{"compound": "Sc2VCo3", "space_group": "P63/mmc", "method": "DFT-r2SCAN", "atomic volume [Å^3/atom]": 14}
{"compound": "La2IrGa", "space_group": "P21/m", "method": "DFT-r2SCAN", "Ga 4s orbital occupancy per atom": 1.3, "centre of gravity of the occupied Ga 4s states with respect to the Fermi energy [eV]": -6.16, "Ga 4p orbital occupancy per atom": 2.0, "centre of gravity of the occupied Ga 4p states with respect to the Fermi energy [eV]": -1.93}
{"compound": "Ba3SrSb2O9", "space_group": "P-1", "method": "DFT-r2SCAN", "conduction-band effective mass [m_0]": 0.45}
{"compound": "YbMgSn", "space_group": "P-62m", "method": "DFT-r2SCAN", "optical absorption per unit volume of a small spherical particle in water between 400 and 700 nm [μm²/μm³]": 11, "optical absorption per unit volume of a small spherical particle in water between 700 and 1350 nm [μm²/μm³]": 3.1}
{"compound": "C14H8N2O4", "space_group": "Pc", "method": "r²SCAN+SOC", "SOC-induced valence-band spin splitting [meV]": 0.00, "conduction-band spin splitting [meV]": 0.00}
{"compound": "RbLiBrCl", "space_group": "Cmcm", "method": "r²SCAN+rVV10", "splitting of the top two valence bands [eV]": 0.21}
{"compound": "LuRuGe", "space_group": "Pnma", "method": "DFT-r2SCAN", "imaginary dielectric function ε_2 (interband only) at 0.5 eV": 45, "imaginary dielectric function ε_2 (interband only) at 0.75 eV": 27, "imaginary dielectric function ε_2 (interband only) at 1 eV": 22, "imaginary dielectric function ε_2 (interband only) at 1.25 eV": 25, "imaginary dielectric function ε_2 (interband only) at 1.5 eV": 22, "imaginary dielectric function ε_2 (interband only) at 2 eV": 16}
{"compound": "Mg2Rh5B3", "space_group": "P4/mbm", "method": "DFT-r2SCAN", "principal component of the electric field gradient at the magnesium site [×10²¹ V/m²]": 0.83, "asymmetry parameter of the electric field gradient at Mg": 0.98, "Mg quadrupolar coupling constant C_Q (absolute value) [MHz]": 3.99, "highest Mg NQR frequency [MHz]": 1.06}
{"compound": "Ba3Cr2O6", "space_group": "R-3c", "method": "DFT-HSE06", "maximum absolute local magnetic moment on Cr (atomic-sphere integration) [Bohr magnetons]": 2.49}
{"compound": "ScRhGaAl4", "space_group": "P4/mmm", "method": "DFT-r2SCAN", "reflectivity (450 nm) [%]": 50, "reflectivity (550 nm) [%]": 52, "reflectivity (633 nm) [%]": 53, "reflectivity (650 nm) [%]": 53}
{"compound": "Mg2Ni2Ga", "space_group": "Immm", "method": "DFT-r2SCAN", "bare conduction-electron plasma energy E_p [eV]": 6.01, "unscreened plasma energy (minimum over polarisation directions) [eV]": 4.61, "lowest plasmon excitation energy [eV]": 14.39, "−ε′/ε″ (633 nm)": 0.16, "α_s (opaque sample) [%]": 37, "VLT (10 nm film) [%]": 31}
{"compound": "La4RhAu3", "space_group": "Pmm2", "method": "DFT-r2SCAN", "shear modulus μ [GPa]": 17.4, "modulus of elasticity [GPa]": 48.4, "Poisson ratio": 0.39, "D_calc [g/cc]": 9.68, "B [GPa]": 70.0, "universal anisotropic index": 0.79}
{"compound": "HfZr2NbO", "space_group": "P4/mmm", "method": "DFT-r2SCAN", "E_form [eV per atom]": -1.1}
{"compound": "C10H11FINO2", "space_group": "P-1", "method": "r²SCAN+rVV10", "45 component of the elastic stiffness tensor in Voigt notation [GPa]": -2.5, "46 component of the elastic stiffness tensor in Voigt notation [GPa]": -0.4, "56 component of the elastic stiffness tensor in Voigt notation [GPa]": -1.8}
{"compound": "NbMnCo2", "space_group": "Fm-3m", "method": "DFT-r2SCAN", "bare conduction-electron plasma energy E_p [eV]": 3.91, "lowest plasmon excitation energy [eV]": 9.85, "α_s (opaque sample) [%]": 47, "VLT (10 nm film) [%]": 16, "average interband dielectric loss factor ε″ over the 800–2500 nm band": 20}
{"compound": "K3Ag2MnCl8", "space_group": "P-3m1", "method": "DFT-r2SCAN", "site-averaged Mn spin moment (incl. induced contributions) [Bohr magnetons]": 3.99}
{"compound": "Ba2IrPt3Sn4", "space_group": "P-4m2", "method": "DFT-r2SCAN", "Sn 5s orbital occupancy per atom": 1.5, "centre of gravity of the occupied Sn 5s states with respect to the Fermi energy [eV]": -7.61, "Sn 5p orbital occupancy per atom": 2.9, "centre of gravity of the occupied Sn 5p states with respect to the Fermi energy [eV]": -3.21}
{"compound": "K2CoSe2", "space_group": "Ibam", "method": "r²SCAN+rVV10", "hole mass parallel to the c-axis [m_0]": 1.1, "a-axis hole effective mass [m_0]": 16}
{"compound": "Sr6Au2Ga", "space_group": "Fmmm", "method": "r²SCAN+rVV10", "imaginary dielectric function ε_2 (interband only) at 3 eV": 3.0, "imaginary dielectric function ε_2 (interband only) at 5 eV": 3.7}
{"compound": "Nd3InS6", "space_group": "Pnnm", "method": "DFT-r2SCAN", "mean atoms-in-molecules (AIM) charge on Nd [e]": 1.96, "mean atoms-in-molecules (AIM) charge on In [e]": 1.44, "mean atoms-in-molecules (AIM) charge on S [e]": -1.22}
{"compound": "Mg4Pt", "space_group": "Pbam", "method": "DFT-r2SCAN", "bare conduction-electron plasma energy E_p [eV]": 6.36, "unscreened plasma energy (minimum over polarisation directions) [eV]": 5.71, "lowest plasmon excitation energy [eV]": 11.43, "−ε′/ε″ (633 nm)": 1.5, "α_s (opaque sample) [%]": 22, "VLT (10 nm film) [%]": 31}
{"compound": "Ba2Bi2O2S3", "space_group": "C2/m", "method": "r²SCAN+rVV10", "O 2p orbital occupancy per atom": 5.2, "band center ε_2p − E_VBM of occupied O states [eV]": -2.44, "S 3p orbital occupancy per atom": 5.0, "band center ε_3p − E_VBM of occupied S states [eV]": -1.84}
{"compound": "CaMg2AgAu4", "space_group": "R-3m", "method": "DFT-r2SCAN", "spectral width of the hyperbolic regime [eV]": 0.00, "average interband dielectric loss factor ε″ over the 800–2500 nm band": 40}
{"compound": "Cs3RbV2O7", "space_group": "C2/m", "method": "DFT-r2SCAN", "mean atoms-in-molecules (AIM) basin volume for Cs [Å^3]": 34.2, "mean atoms-in-molecules (AIM) basin volume for Rb [Å^3]": 26.1, "mean atoms-in-molecules (AIM) basin volume for V [Å^3]": 7.7, "mean atoms-in-molecules (AIM) basin volume for O [Å^3]": 18.5}
{"compound": "Zr3Ag2Al7", "space_group": "R-3m", "method": "DFT-r2SCAN", "mean atoms-in-molecules (AIM) charge on Zr [e]": 1.16, "mean atoms-in-molecules (AIM) charge on Ag [e]": -1.70, "mean atoms-in-molecules (AIM) charge on Al [e]": -0.01}
{"compound": "LaAgSn2Se4", "space_group": "P2/m", "method": "r²SCAN+rVV10", "bulk modulus K [GPa]": 58}
{"compound": "Na3BP2O8", "space_group": "C2/c", "method": "DFT-r2SCAN", "splitting of the top two valence bands [eV]": 0.00}
{"compound": "CaLa4Ru", "space_group": "P21/m", "method": "DFT-r2SCAN", "atomic volume [Å^3/atom]": 36}
{"compound": "SrCaPd2Zn", "space_group": "Imm2", "method": "DFT-r2SCAN", "bulk modulus K [GPa]": 62}
{"compound": "Ti8CO4", "space_group": "P-4m2", "method": "DFT-r2SCAN", "Ti 3d orbital occupancy per atom": 2.8, "centre of gravity of the occupied Ti 3d states with respect to the Fermi energy [eV]": -2.24, "C 2p orbital occupancy per atom": 3.4, "centre of gravity of the occupied C 2p states with respect to the Fermi energy [eV]": -4.02, "O 2p orbital occupancy per atom": 4.9, "centre of gravity of the occupied O 2p states with respect to the Fermi energy [eV]": -7.63}
{"compound": "Au6In", "space_group": "R-3", "method": "DFT-r2SCAN", "bulk resistivity times mean free path along the axis where the product is largest [×10⁻¹⁶ Ω m²]": 9.75}
{"compound": "LaGdAu2Ge2", "space_group": "P3m1", "method": "DFT-r2SCAN", "calculated SOC-corrected band gap [eV]": 0.00}